Compound; System; Functional; Remark; QTAIM charge of the molecule [e]; Internuclear distance of the molecule's bond [Å]; Largest atomic displacement u_max (glass atoms only) [Å]; Glass strain energy [eV]; Residual E_strain (gas removed) [eV]
amorphous Ga2O3; one N2 molecule, at one cell's bottleneck, in a ring of 6 Ga and 6 O atoms, centred 1.78 Å from the nearest atom of the undisturbed glass, closest contact N to O 2.30 Å, at the transition state; r²SCAN+rVV10; "a learned potential made the glass; bonds of the glass change; for the intact gas, which may also react with the glass; one of the path's saddles is unconfirmed, so the barrier may be too low; a lower path may be missing"; -0.16; 1.119; 1.25; 2.17; 0.84